Al2CTe [I-42d, tetragonal] | rMGGAC | hole effective mass mh* harmonically averaged over directions: 0.497 m₀
La2Br4ICl [Amm2, orthorhombic] | PBEsol (remark: doubtful) | hole effective mass mh* harmonically averaged over directions: 0.909 m₀
GaAl2BN4 [I-42m, tetragonal] | PBEsol | hole effective mass mh* harmonically averaged over directions: 0.647 m₀ | modulus of rigidity (Hill average): 147.2 GPa | modulus of elasticity (Hill average): 364.3 GPa | elastic constant C11: 355.6 GPa | elastic constant C12: 167.0 GPa
Bi2Ge2O7 [C2/m, monoclinic] | PBEsol | hole effective mass mh* harmonically averaged over directions: 1.133 m₀
In5AlP4As2 [P3m1] | PBEsol | hole effective mass mh* harmonically averaged over directions: 0.142 m₀ | modulus of rigidity (Hill average): 31.52 GPa | modulus of elasticity (Hill average): 81.49 GPa | elastic constant C11: 111.0 GPa | elastic constant C12: 47.74 GPa
BaBiBO4 [C2/m] | r2SCAN (remark: doubtful) | hole effective mass mh* harmonically averaged over directions: 3.029 m₀
Ga4PAsSb2 [I-4, tetragonal] | LDA | hole effective mass mh* harmonically averaged over directions: 0.085 m₀
CsMg4P2As [P4/mmm] | PBEsol | hole effective mass mh* harmonically averaged over directions: 1.309 m₀ | modulus of rigidity (Hill average): 19.31 GPa | modulus of elasticity (Hill average): 47.72 GPa | elastic constant C11: 84.71 GPa | elastic constant C12: 14.66 GPa
CsCu2VS4 [Ama2, orthorhombic] | optB88-vdW | hole effective mass mh* harmonically averaged over directions: 1.592 m₀
NaCaP [P4/nmm, tetragonal] | AK13 (remark: doubtful) | hole effective mass mh* harmonically averaged over directions: 2.362 m₀
NaCa2SbO [P4/mmm, tetragonal] | mBEEF | hole effective mass mh* harmonically averaged over directions: 0.221 m₀
CaSnPbTe3 [Imm2, orthorhombic] | r2SCAN+SOC (remark: doubtful) | hole effective mass mh* harmonically averaged over directions: 0.152 m₀